Computed values

Calculations on monoclinic CsLiZrBr4Cl2 (No. 5) with AM05 (remark: doubtful) yield a mh* (harmonic average over directions) of 3.954 m_0.
With r²SCAN, we obtain for rhombohedral Ga4AlSbAs4 (No. 160) (remark: doubtful: the gap is so narrow that the bands may be inverted) a mh* (harmonic average over directions) of 0.136 m_0.
Calculations on HgZn4Te5 (R3m) with TM yield a mh* (harmonic average over directions) of 0.207 m_0.
With r²SCAN, we obtain for monoclinic BaZrAsPO8 (No. 8) (remark: doubtful) a mh* (harmonic average over directions) of 4.313 m_0.
With AM05, we obtain for tetragonal MgAg2SnS4 (No. 121) a mh* (harmonic average over directions) of 0.357 m_0.
Calculations on orthorhombic Ga2Al2PSbAs2 (No. 42) with r²SCAN yield a mh* (harmonic average over directions) of 0.208 m_0, a highest zone-center phonon frequency of the computed cell of 410.4 cm^-1 and a mixing energy relative to Ga2Al2PAs3 and Ga2Al2PSb3 in the Fmm2 structure of 11.80 meV atom⁻¹.
Calculations on rhombohedral Be4ZnSe5 (No. 160) with PBEsol yield a mh* (harmonic average over directions) of 0.440 m_0, a G_Hill of 45.62 GPa, an E_VRH of 113.9 GPa, an elastic tensor component C11 of 141.2 GPa and an elastic tensor component C12 of 43.97 GPa.
With LDA, we obtain for triclinic Pb3Sn3Se4S2 (No. 1) (remark: doubtful: the gap is so narrow that the bands may be inverted) a mh* (harmonic average over directions) of 0.240 m_0.
Calculations on rhombohedral RbAlIn2Cl6 (No. 146) with PBEsol yield a mh* (harmonic average over directions) of 2.630 m_0, an elastic tensor component C11 of 25.09 GPa, an elastic tensor component C12 of 23.85 GPa, an elastic tensor component C13 of 13.44 GPa and an elastic tensor component C33 of 9.75 GPa.
Calculations on rhombohedral BeZn3S3Se (No. 160) with mBJ yield a mh* (harmonic average over directions) of 0.586 m_0.
Calculations on triclinic HgAsAlSeTe3 (No. 1) with PBEsol yield a mh* (harmonic average over directions) of 0.372 m_0, a G_Hill of 9.90 GPa, an E_VRH of 26.21 GPa, a Voigt-Reuss-Hill Poisson ratio ν_VRH of 0.323 and a longitudinal wave velocity of the polycrystalline aggregate of 2.513 km s⁻¹.
Calculations on rhombohedral KRhTe2 (No. 166) with TM (remark: doubtful) yield a mh* (harmonic average over directions) of 0.596 m_0.
With LDA+U, we obtain for monoclinic FeOsC8O8 (No. 12) a mh* (harmonic average over directions) of 3.632 m_0.
Calculations on triclinic CaReBr5Cl (No. 1) with r2SCAN+rVV10 (remark: not the ground state; doubtful) yield a mh* (harmonic average over directions) of 2.051 m_0.
With mTASK, we obtain for monoclinic Cs2TlInCl4 (No. 10) (remark: doubtful) a mh* (harmonic average over directions) of 2.157 m_0.
With PBEsol, we obtain for tetragonal AgTlTe (No. 129) (remark: doubtful) a mh* (harmonic average over directions) of 0.392 m_0.
Calculations on orthorhombic Cs2ZnSn (No. 63) with HISS yield a mh* (harmonic average over directions) of 0.881 m_0, a G_Hill of 4.65 GPa, an E_VRH of 12.32 GPa, a highest zone-center phonon frequency of the computed cell of 234.9 cm^-1, a Voigt-Reuss-Hill Poisson ratio ν_VRH of 0.325 and a longitudinal wave velocity of the polycrystalline aggregate of 2.070 km s⁻¹.
Calculations on CaMg2Se3 (Immm) with TASK yield a mh* (harmonic average over directions) of 0.520 m_0.
Calculations on monoclinic Sc2SbAsSe6 (No. 6) with r²SCAN yield a mh* (harmonic average over directions) of 0.454 m_0, a G_Hill of 14.37 GPa, an E_VRH of 36.69 GPa, a highest zone-center phonon frequency of the computed cell of 281.4 cm^-1, a mixing energy relative to ScAsSe3 and ScSbSe3 in the P21/m structure of 6.174 meV atom⁻¹ and a Voigt-Reuss-Hill Poisson ratio ν_VRH of 0.277.
With OFR2, we obtain for tetragonal AgHg2AlTe4 (No. 121) a mh* (harmonic average over directions) of 0.102 m_0.
With PBEsol, we obtain for orthorhombic CaAg2SiS4 (No. 23) a mh* (harmonic average over directions) of 0.349 m_0, a G_Hill of 14.21 GPa, an E_VRH of 39.18 GPa, a Voigt-Reuss-Hill Poisson ratio ν_VRH of 0.378 and a longitudinal wave velocity of the polycrystalline aggregate of 4.160 km s⁻¹.
With HLE17, we obtain for tetragonal ScInAl2N4 (No. 115) a mh* (harmonic average over directions) of 1.115 m_0.
With PBEsol+D3(BJ), we obtain for monoclinic AuPS2 (No. 8) a mh* (harmonic average over directions) of 0.753 m_0.
Calculations on tetragonal MgBePb2P4 (No. 82) with r²SCAN yield a mh* (harmonic average over directions) of 0.171 m_0.
Calculations on AgScMnCl6 (P312) with PBEsol yield a mh* (harmonic average over directions) of 1.247 m_0, a G_Hill of 11.61 GPa, an E_VRH of 31.63 GPa, an elastic tensor component C11 of 63.94 GPa, an elastic tensor component C12 of 34.89 GPa and an elastic tensor component C13 of 27.01 GPa.
Calculations on monoclinic SnGeSi4 (No. 8) with EV93 yield a mh* (harmonic average over directions) of 0.183 m_0.
Calculations on trigonal Hg3Al3S3I2Br (No. 157) with r²SCAN yield a mh* (harmonic average over directions) of 0.708 m_0, a G_Hill of 9.96 GPa, an E_VRH of 25.35 GPa, a highest zone-center phonon frequency of the computed cell of 478.2 cm^-1, a mixing energy relative to HgAlSBr and HgAlSI in the P3m1 structure of -4.647 meV atom⁻¹ and a Voigt-Reuss-Hill Poisson ratio ν_VRH of 0.273.
With LDA, we obtain for K2O (P42/mnm) (remark: doubtful) a mh* (harmonic average over directions) of 2.551 m_0.
Calculations on trigonal RbCu3TeSe (No. 156) with rev-vdW-DF2 yield a mh* (harmonic average over directions) of 0.535 m_0.
Calculations on trigonal RbScGeBr6 (No. 149) with PBEsol (remark: doubtful: two programs disagree under PBEsol) yield a mh* (harmonic average over directions) of 5.574 m_0.
Calculations on rhombohedral MgHgZn2S4 (No. 160) with r²SCAN yield a mh* (harmonic average over directions) of 0.546 m_0.
With LDA+U, we obtain for tetragonal Cs2SrZnI2Br4 (No. 139) a mh* (harmonic average over directions) of 1.120 m_0.